Simulation summary

At the rev-vdW-DF2 level, the neutral vanadium self-interstitial in V2NbTa3C3 [Cm] (simulation box of 27 atoms) shows a DOS near EF (about ±0.4 eV) of 0.454 states/eV per atom.
According to r2SCAN+rVV10, neutral V_Ni in NiRh2ScB [P4/mmm] (simulation box of 30 atoms) has a DOS near EF (about ±0.4 eV) of 0.206 states/eV per atom.
At the HSE level, Ag_Cu (site 1 of 2) in Cu3Sr2O5 [Cmmm] (1 in every 12 substituted) shows a DOS near EF (about ±0.4 eV) of 0.162 states/eV per atom.
According to GGA-PBEsol, Ag substituting for Cu in La5CuBi3 [P63/mcm] (1 in 4) has a DOS near EF (about ±0.4 eV) of 1.042 states/eV per atom.
At the HSE level, ScPt7 [Fm-3m] shows a DOS near EF (about ±0.4 eV) of 0.738 states/eV per atom.
According to r²SCAN, a neutral Zn vacancy (site 1 of 4) in SrCa3Zn8 [P3m1] (36-atom cell) has a DOS near EF (about ±0.4 eV) of 0.467 states/eV per atom.
According to r²SCAN, neutral V_Sn in Sn3AgPd5 [P63/mcm] (simulation box of 36 atoms) has a DOS near EF (about ±0.4 eV) of 0.405 states/eV per atom.
At the r2SCAN+rVV10 level, Cu_Fe in FeW2B2 [P4/mbm] (1 in every 6 substituted) shows a DOS near EF (about ±0.4 eV) of 0.410 states/eV per atom, a spin polarization near EF of -3.68 %, a total spin magnetic moment of the cell of 10.81 Bohr magnetons and a maximum atom-resolved spin moment of 2.106 Bohr magnetons.
At the TASK level, VSnS4 [P2/c] shows a DOS near EF (about ±0.4 eV) of 0.229 states/eV per atom, a spin polarization near EF of 97.28 % and a maximum atom-resolved spin moment of 1.352 Bohr magnetons.
According to LDA, a neutral O vacancy (next to 1 Ir) in LiIrBi2O6 [R3] (30-atom cell) has a DOS near EF (about ±0.4 eV) of 0.467 states/eV per atom.
According to mBEEF, Y25Sb5Se18Cl2 [P1] (far pair) has a DOS near EF (about ±0.4 eV) of 0.472 states/eV per atom.
According to rVV10, Ta9As2Te16 [P1] (dopants close together) has a DOS near EF (about ±0.4 eV) of 0.451 states/eV per atom.